First-principles data

Formula, Symmetry, Case, Functional, Remark, Result
hydrogenated amorphous silicon nitride (SiN:H) with 20% H (modelled as Si44N62H26), -, "reaction Si-N + CH3OH → Si-OCH3 + H-N of one molecule with one Si-N bond, at one 1.76 Å bond picked as typical, with the attacked Si bonded to 4 N, and the leaving N to 3 Si at angles of 120° and 122° to the bond", transition-state theory on r2SCAN+rVV10, "not checked against measurements; the glass is a bond-switching model; other bonds change too; the highest of 2 saddles; rough, as the saddle's unstable mode wasn't resolved; the attacked bond doesn't fully break; includes a lasting rearrangement of the glass; a higher saddle may lie on the way; no tunnelling or back reaction", "log10 of the rate per bond in s⁻¹ (in equilibrium with the gas at 1 bar, 400 °C) -22.3; log10 of the rate per bond in s⁻¹ (in equilibrium with the gas at 1 bar, 900 °C) -11.5"
decomposition of adsorbed MoO(N(CH3)2) to adsorbed Mo(N(CH3)2) and adsorbed O on Mo(321), -, -, harmonic transition-state theory on optB88-vdW//rev-vdW-DF2, the same calculation in rev-vdW-DF2 missed its lab check on barriers, "log10 of the forward rate constant in s⁻¹ (200 °C) 7.0; log10 of the forward rate constant in s⁻¹ (300 °C) 8.0; log10 of the forward rate constant in s⁻¹ (400 °C) 8.8; log10 of the backward rate constant in s⁻¹ (300 °C, per site at unit coverages) 8.3"
H-terminated Si(001)-(2×1), -, "reaction GeH2(g) + H* → GeH3* (insertion in a surface bond) at a surface Ge atom next to Ge, 2.36 nm² cell", HSE06-D3(BJ)//r2SCAN+rVV10, not checked against measurements, adsorption energy before reaction (negative if bound) -1.14 eV; reaction energy (from the separated reactants to the product) -2.43 eV
Pd2Si, P-62m, "interstitial F, under 1 bar each of HF and H2, if no compound forms", RPBE on rescaled r2SCAN geometries, not checked against measurements, log10 of the solubility in F atoms per host atom (100 °C) -28.7; log10 of the solubility in F atoms per host atom (400 °C) -18.0; log10 of the solubility in F atoms per host atom (800 °C) -12.9
gaseous Hf(OEt)2⁻, -, "doublet, anion of: diethoxohafnium", ωB97X-D3(BJ), -, zero-point energy 3.775 eV
reactant-side complex on the gas-phase pathway from HfI4 + Si(OH)(NH2)3 to Hf(OSi(NH2)3)I3 + HI, -, singlet; second reactant: a molecular model of a silanol on nitride; surface modeled: silicon nitride, ωB97X-D3(BJ), -, H-I distance (bond that the reaction forms) 3.42 Å; H-I Mayer bond order (bond that the reaction forms) 0.00
TiO2 (rutile), -, "(110) film strained 25% of the way to the lattice of SnO2, space group Ima2, the ideal rutile cell's axes a ≤ b", DFT (LDA), "the same calculation in r2SCAN+rVV10 missed its lab check; functionals disagree on whether it's polar; the cell is polar, so this may be a frozen ferroelectric's response; its symmetry isn't settled; r2SCAN+rVV10 missed a lab check of how strain shifts anatase's soft mode; undoped rutile TiO2 comes out much too soft", soft-mode frequency along a 83 cm-1; soft-mode frequency along b 83 cm-1; soft-mode frequency along c 44 cm-1; soft-mode share of the ionic permittivity along a 0.33; soft-mode share of the ionic permittivity along b 0.33; soft-mode share of the ionic permittivity along c 0.79
gaseous TaCl5(NCMe), -, NCMe: acetonitrile, PBE0-D3(BJ), -, shortest Ta-Cl distance (centre to ligand) 2.263 Å; longest Ta-Cl distance (centre to ligand) 2.326 Å; Ta-N distance (centre to ligand) 2.270 Å; intrinsic atomic orbital charge on the central Ta 1.31 e; Bader charge on the central Ta 2.70 e
"Si(100)-(2×1), with one Cl on each dimer atom", -, "reaction Cl* + BuSH → SBu* + HCl (BuSH = butanethiol), 1.18 nm² cell", HSE06-D3(BJ)//r2SCAN+rVV10, not checked against measurements, reaction energy (from the separated reactants to the adsorbed products) 0.01 eV; reaction energy (from the separated reactants to the separated products) 0.02 eV; desorption energy of the gaseous product 0.01 eV
[Zr(C2H3O2)(OH)3(H2O)2] in water, -, "distorted octahedral, singlet, ligand bound by 1 carboxyl O; ligand, in any protonation state: acetate", ωB97M-V/SMD//B3LYP-D4 with no outer waters, -, HOMO energy -10.503 eV; LUMO energy (may be a diffuse state) 0.612 eV; continuum solvation energy -156.1 kJ/mol; dipole moment 9.89 D
cubic iridium, "Fm-3m, cubic", "freestanding (110) thin film (t = 0.68 nm), 5 atomic layers, with 9.5 O atoms/nm² adsorbed in an ordered layer on the top face", DFT-r2SCAN, this method missed its lab check on elements' work functions, work function (mean of the top and bottom faces) 6.12 eV
the gas-phase dissociation Ti(NH2)(NMe2) → Ti(NH2) + NMe2, -, -, B2GP-PLYP-D3(BJ)//ωB97X-D3(BJ), not checked against measurements; a structure keeps a stray imaginary mode, bond dissociation energy at 0 K 3.62 eV
the gas-phase reaction Hf(OMe)3(OEt) → HfH(OMe)3 + MeCHO, -, -, r2SCAN-D4//ωB97M-V, not checked against measurements; the saddle lies below the separated products, activation enthalpy at 298 K (one step) 193.9 kJ/mol
hexagonal osmium, "P6_3/mmc, hexagonal", "freestanding (10-10) thin film (t = 1.9 nm), 16 atomic layers, both faces Os-terminated and cut 0.79 Å above the next layer", PBEsol on rescaled r2SCAN geometries, functionals differ widely on its moments, largest atomic magnetic moment 0.00 μB
gaseous Hf(NMe2)(OEt), -, name: (dimethylamido)(ethoxo)hafnium, ωB97M-V without VV10//ωB97X-D3(BJ), -, dipole moment 1.77 D
gaseous WMe4⁺, -, "doublet, cation of: tetramethyltungsten", ωB97X-D3(BJ), -, W-C distance (center to ligand) 2.042 Å; smallest C-W-C angle 107 degrees; largest C-W-C angle 111 degrees
the reaction AlH(CH3)2Cl* → AlH(CH3)Cl* + CH3* on Al-terminated θ-CuAl2(001), -, -, rev-vdW-DF2, this method missed its lab check; an adsorbate has partly split, activation barrier from the adsorbed reactant 0.42 eV
clean Ge(100)-p(2×2) surface with asymmetric dimers, -, "surface Ge atom (bonded to 3 Ge, and to Si of the adsorbate; 0.4 Å below the adsorbate-free surface's top heavy atom) beside reacted SiH2Cl2 (split into ClH2Si (on Ge) and Cl (on Ge)), coverage 0.78 per nm²", r2SCAN+rVV10, other products may be lower, shortest bond length Ge-Ge 2.45 Å; longest bond length Ge-Ge 2.50 Å; bond length Ge-Si (to the adsorbate) 2.37 Å
tetragonal (P42/nmc) Hf0.5Zr0.5O2 with Y on 6.25% of the cation sites and compensating vacancies on 1.56% of the O sites, -, "clamped to the polar phase's (111) plane at 0% biaxial strain, in its own lowest orientation, one quasi-random Hf15Zr15Y2O63 cell", DFT (LDA), the same calculation in r2SCAN+rVV10 missed its lab check, "mean static permittivity (at fixed strain) 39.0; static permittivity normal to the film (at fixed strain, with its fourfold axis at about 55° to the film's normal) 37.2; lowest principal static permittivity (at fixed strain) 22.3; middle principal static permittivity (at fixed strain) 43.5; highest principal static permittivity (at fixed strain) 51.0"
180° domain wall on the (10-10) plane in wurtzite CuBr, -, "the zigzag inversion boundary IDB*, at +3% biaxial strain across the polar axis", r2SCAN+rVV10, not checked against measurements, wall energy 18.6 mJ/m²; barrier for the whole wall to move one step 46.4 mJ/m²; change in polarization across the wall 53.6 μC/cm²
gas-phase ion-pair formation e⁻ + GaMeF → GaF⁺ + CH3⁻ + e⁻, -, -, PBE0-D3(BJ)//ωB97X-D3(BJ), not checked against measurements, thermochemical threshold energy at 0 K 11.34 eV
hexagonal ruthenium metal, "P6_3/mmc, hexagonal", "diffusion of interstitial B, at the highest saddle for diffusion along [001], B next to 3 Ru", DFT-r2SCAN, -, shortest B-Ru distance 1.88 Å; distance of B from the nearest ideal Ru site 1.56 Å; length of B's hop 2.13 Å
α-quartz SiO2, P3221, "Au on Si's site, charge -2, spin 1/2, about C1 symmetry, nucleus: Si with 4 O at 1.56 to 1.65 Å, 3.35 Å from the atom with the most spin", DFT-HSE06, the isotropic part lacks core polarization, isotropic ²⁹Si hyperfine coupling a -5.80 MHz; axial ²⁹Si hyperfine coupling b (A∥ = a + 2b) -1.98 MHz
borophosphosilicate glass (BPSG) with 3 B and 2 P atoms per 14 Si atoms (Si28B6P4O75 cell), -, "reaction B-O + H2O → B-OH + H-O of one molecule with one B-O bond, at one 1.37 Å bond picked for a low transition state, with the attacked B bonded to 3 O, and the leaving O to 1 B and 1 Si at an angle of 123° to the bond, with the molecule beside it, before it reacts", r2SCAN+rVV10, the glass is a bond-switching model, distance from the attacked B to the leaving O 1.43 Å; distance from the attacked B to the molecule's O 1.52 Å; distance from the molecule's O to the transferred H 1.01 Å; distance from the leaving O to the transferred H 2.93 Å
gaseous C2H4, -, name: ethylene, ωB97X-D3(BJ), -, zero-point energy 1.398 eV; lowest harmonic wavenumber 836 cm-1; highest harmonic wavenumber 3255 cm-1
product complex of the gas-phase protolysis RuCp2 + HCOOH → Ru(HCOO)Cp + CpH, -, singlet, ωB97X-D3(BJ), -, entropy at 298 K and 1 bar relative to the separated reactants -150.8 J/(mol K); total Hirshfeld charge on the first reactant's atoms 0.28 e
gaseous Ru(PhEt)(cod), -, "name: (1,5-cyclooctadiene)(ethylbenzene)ruthenium", ωB97M-V//ωB97X-D3(BJ), the ion is at best metastable, C 2p share of the extra electron's orbital in the relaxed anion 80 %; Ru 4d share of the extra electron's orbital in the relaxed anion 6 %; share of the extra electron's orbital in the relaxed anion that lies outside the free atoms' occupied shells 7 %; root-mean-square radius of the extra electron's orbital in the relaxed anion 2.4 Å
intermediate species in Al–O bond rupture via HF attack on Al(OH)F(H2O)-OAl(OH)2(H2O) (a molecular model of Al2O3) in aqueous medium, -, "3 further explicit waters, etchant at 1 mol/L, a path on which the metal first binds the new group; at this point: with the bond whole and a new group other than water on the metal", B3LYP-D4/C-PCM, -, Al-O distance (bond to the leaving group) 1.914 Å
hexagonal SnPdSc, "P-62c, hexagonal", r2SCAN structure, LAK, -, mean Fermi velocity 3.36 ×10⁵ m/s
CeF5(OH)³⁻ ion in water solution, -, "octahedral, doublet", ωB97M-V/SMD//B3LYP-D4 with no outer waters, -, HOMO energy -6.746 eV; LUMO energy (may be a diffuse state) 0.750 eV; continuum solvation energy -1765.4 kJ/mol; dipole moment (about the center of mass) 1.66 D
a free-standing (-101) film of 8 cation layers cut from monoclinic (P21/c) ZrO2, -, bare, LDA on r2SCAN+rVV10 geometries, not checked against measurements, surface energy (mean of both faces) 1.5 J/m²; energy relative to the bulk monoclinic (P21/c) phase 418.7 meV per cation; magnitude of the difference between its faces' vacuum levels 0.00 eV
"NH2/NH-terminated amorphous Si3N4 (4.3 NH2/nm², 4.3 NH/nm²)", -, "reaction [CH3O3S]* + Hf(NMe2)4 → NMe2* + [CH3O3S]Hf(NMe2)3 (Hf(NMe2)4 = tetrakis(dimethylamido)hafnium) at a full inhibitor layer of methanesulfonic acid (bound by MeSO3H + NH2* → CH3SO3* + NH3; 3.4 per nm²), less one molecule per cell,, 1.16 nm² cell", HSE06-D3(BJ)//r2SCAN+rVV10, not checked against measurements; its edge-sharing tetrahedra may be unusually reactive; one patch of a glass that a learned potential made; the slab has a lower form, reaction energy (from the separated reactants to the adsorbed products) -1.52 eV